Formula  Space group  Functional  Rigidity modulus [GPa]  Elastic modulus [GPa]
intermetallic TaMo2  P4/mmm  r²SCAN  107  282
Ti3BeC3  P63/mmc  GGA-PBEsol  101  262